Computed values

Mn$_{2}$CrI$_{6}$ (#12) was studied in r2SCAN+rVV10, where its formation energy equals -0.73 eV/atom.

semi-Heusler MnCuSb was studied in r²SCAN, where its formation energy equals -0.13 eV/atom.

Within GGA-PBE, Ti2FeNiSb2 (R3m) (no spin) is found to have a formation energy of -0.58 eV/atom.

CsAg$_{2}$PO$_{4}$ (#121) was studied in HSE, where its formation energy equals -1.51 eV/atom.

Within r²SCAN, NiMn$_{2}$Cr$_{2}$O$_{8}$ (#44) is found to have a formation energy of -2.00 eV/atom.

Within r2SCAN+rVV10, Na$_{2}$Sn$_{2}$O$_{3}$ (#199) is found to have a formation energy of -1.56 eV/atom.

Within r²SCAN, Sr2Cu3O5 (Immm) is found to have a formation energy of -1.66 eV/atom.

ordered Mg$_{0.5}$Zn$_{0.5}$Po (#122) was studied in r2SCANh, where its formation energy equals -0.61 eV/atom.

Within r²SCAN, LiScTiO4 (Cm) is found to have a formation energy of -3.26 eV/atom.

LuYF6 (P-6) was studied in HSE, where its formation energy equals -4.27 eV/atom.

NiAsP (#9) was studied in r²SCAN, where its formation energy equals -0.28 eV/atom.

Within r²SCAN, GdCrO3 (Pnma) is found to have a formation energy of -3.15 eV/atom.

Within r2SCAN+U, Li$_{4}$Fe$_{2}$Zr$_{2}$O$_{9}$ (#2) is found to have a formation energy of -2.62 eV/atom.

TlBa4Cu3O8 (I4/mmm) was studied in r²SCAN, where its formation energy equals -1.80 eV/atom.

Within GGA-PBE, CaGeB$_{3}$ (#65) is found to have a formation energy of -0.35 eV/atom.

Within r2SCAN+rVV10, SrRe$_{2}$O$_{8}$ (#87) is found to have a formation energy of -2.17 eV/atom.

Cu$_{4}$TiS$_{4}$ (#121) was studied in HSEsol, where its formation energy equals -0.78 eV/atom.

Within r²SCAN, SrAu$_{2}$Al$_{2}$ (#129) is found to have a formation energy of -0.69 eV/atom.

Within r²SCAN, CoNi$_{5}$Ir (#1) is found to have a formation energy of 0.00 eV/atom.

Rb$_{2}$PtAs$_{2}$ (#62) was studied in r²SCAN, where its formation energy equals -0.62 eV/atom.

CuVF6 (P-1) was studied in r2SCAN+U, where its formation energy equals -2.57 eV/atom.

LiNbI2Br4 (P1) was studied in HSEsol, where its formation energy equals -0.99 eV/atom.

ordered Cs$_{0.5}$Rb$_{0.5}$Te (#26) was studied in r2SCAN+rVV10, where its formation energy equals -1.06 eV/atom.

CsMgFeS$_{3}$ (#12) was studied in r2SCAN+rVV10, where its formation energy equals -1.13 eV/atom.